free-standing HfO2 slab (parent phase: polar orthorhombic Pca21, orientation: (100), cation layers: 6), polar axis c, 1×2 cell, bare, doped with 2 Sc for Hf and 1 O vacancy per 51 Å² cell, dopants in the outermost cation layer; PBEsol on r2SCAN+rVV10 geometries (remark: the same calculation in r2SCAN+rVV10 missed its lab check; the doped film is only metastable with the dopants in the middle; includes a rearrangement of a face with the dopants in the middle); segregation energy from the film's middle (negative if favorable): -0.653 eV per Sc